Simulation summary

At the PBEsol on rescaled r2SCAN geometries level, cleavage through a sheet of Ge on Al sites in the (10-10) plane of AlN (P63mc) (wurtzite structure, 1.62 Ge per nm² or 1 per 4 primitive cells of the plane, neutral cell, cut between atomic planes 1.79 Å apart, with Al and N outermost on both sides) (remark: not checked against measurements) shows a change in work of separation per Ge solute atom vs. the undoped crystal, without surface relaxation of -2.49 eV, a rigid-block cohesive strength estimated at the separation of maximum traction in r2SCAN of 37.3 GPa and a relative change in peak traction compared with the pure crystal, estimated at the r2SCAN peak opening of -11.3 %.